{"formula": "Sc4Pd2Ag", "sg": "R-3m", "case": "(0001) surface, 22.2 Å film", "xc": "r2SCAN+rVV10", "calculated band gap [eV]": 0.00}
{"formula": "La6NbO12", "sg": "R-3, no. 148", "case": "Sr on the La site, 1/12 substitution", "xc": "vdW-DF3-opt1", "remark": "doubtful: the average over energy may be far from the value at the Fermi level itself, and can even change the other way", "density of states within about 0.4 eV of the Fermi level [states/eV per atom]": 0.910}
{"formula": "Rb2CdSnTe4", "sg": "I-42m, no. 121", "case": "(100)-oriented surface, film 4.4 angstroms in thickness", "xc": "GGA-PBEsol", "ionization energy [eV]": 5.30}
{"formula": "ScZrGa4", "sg": "Imm2, no. 44", "case": "(010)-oriented surface, film 9.8 angstroms in thickness", "xc": "GGA-PBEsol", "surface energy [J/m2]": 1.71}
{"formula": "NaAlSe2", "sg": "C2/m, no. 12", "case": "(001)-oriented surface, film 16.9 angstroms in thickness", "xc": "HSE", "calculated smallest direct gap [eV]": 3.694}
{"formula": "TaCuGa2", "sg": "P4/mmm, no. 123", "case": "Mo on the Ta site, 1/8 substitution", "xc": "r²SCAN", "substitution energy [eV]": 0.61}
{"formula": "ordered Hf0.5Zr0.5Fe2", "sg": "F-43m, no. 216", "case": "Mn on the Fe site, 1/16 substitution", "xc": "v2-sregTM", "density of states within about 0.4 eV of the Fermi level [states/eV per atom]": 0.734, "spin polarisation near the Fermi level [%]": -2.64, "net spin moment of the cell [μB]": 24.98, "largest spin moment on one atom [μB]": 1.969}
{"formula": "KCuSe", "sg": "P63/mmc, no. 194", "case": "(11-20)-oriented surface, film 8.2 angstroms in thickness", "xc": "HSE", "mean distance to the nearest neighbour [Å]": 2.584, "distance between the film's outermost nuclei [Å]": 6.739, "shortest distance between two atoms [Å]": 2.257}
{"formula": "HfZrGe2", "sg": "Pmc21", "case": "Pb substituting for Ge (next to 2 Ge, 4 Hf and 3 Zr), 1 in 16", "xc": "GGA-PBEsol", "substitution energy [eV]": 2.17}
{"formula": "MgHg2SSe2", "sg": "Cmc21, no. 36", "case": "(110)-oriented surface, film 12.6 angstroms in thickness", "xc": "mTASK", "ionization energy [eV]": 5.79}
{"formula": "La2WMoC3", "sg": "Cm, no. 8", "case": "(010)-oriented surface, film 8.5 angstroms in thickness", "xc": "HSE", "density of states within about 0.2 eV of the Fermi level [states/eV per atom]": 0.329}
{"formula": "Rh4Ni", "sg": "R-3m, no. 166", "case": "(10-11)-oriented surface, film 9.2 angstroms in thickness", "xc": "r²SCAN", "net moment [μB/atom]": 0.42}
{"formula": "Nb6FeRh", "sg": "Pm-3, no. 200", "xc": "r²SCAN", "density of states within about 0.4 eV of the Fermi level [states/eV per atom]": 0.753}
{"formula": "ordered Sn0.125Si0.875", "sg": "P21/m, no. 11", "case": "Al on the Sn site, 1/8 substitution", "xc": "rev-vdW-DF2", "density of states within about 0.4 eV of the Fermi level [states/eV per atom]": 0.117}
{"formula": "CuAl2Se4", "sg": "P-42m, no. 111", "case": "neutral Al vacancy defect, 28-atom supercell, referenced to the pure elements", "xc": "LDA", "defect formation energy [eV]": 3.35}
{"formula": "cubic spinel Ge3N4", "xc": "HSE", "calculated band gap [eV]": 3.45}
{"formula": "layered LiRhO2", "case": "(11-20)-oriented surface, film 7.6 angstroms in thickness", "xc": "vdW-DF2", "remark": "doubtful: it includes the strain energy of another functional's geometry", "surface energy [J/m2]": 1.97}
{"formula": "ordered In0.5Ga0.5As0.5Sb0.5", "sg": "P3m1, no. 156", "xc": "PBE0", "calculated band gap [eV]": 1.12}
{"formula": "Ti4MoBi", "sg": "C2/m, no. 12", "case": "(010)-oriented surface, film 6.8 angstroms in thickness", "xc": "GGA-PBEsol", "surface energy [J/m2]": 1.96}
{"formula": "Ca3WN3", "sg": "P63/m, no. 176", "case": "(0001)-oriented surface, film 10.0 angstroms in thickness", "xc": "LDA", "remark": "doubtful: it includes the strain energy of another functional's geometry", "surface energy [J/m2]": 0.90}
{"formula": "Li2CaZrAs4", "sg": "P4mm", "case": "Mg substituting for Li, 25% Mg", "xc": "SCAN", "density of states within about 0.4 eV of the Fermi level [states/eV per atom]": 0.234}
{"formula": "SrCuAs", "sg": "P63/mmc, no. 194", "case": "(11-20)-oriented surface, film 6.3 angstroms in thickness", "xc": "r²SCAN", "surface energy [J/m2]": 1.01}
{"formula": "Ca2PtNi3", "sg": "R-3m, no. 166", "xc": "r2SCAN+SOC", "density of states within about 0.4 eV of the Fermi level [states/eV per atom]": 0.735}
{"formula": "Sc2Ni2Zn", "case": "(010) slab, thickness t ≈ 8 Å (ordered-cell indices)", "xc": "HISS", "density of states within about 0.2 eV of the Fermi level [states/eV per atom]": 0.567}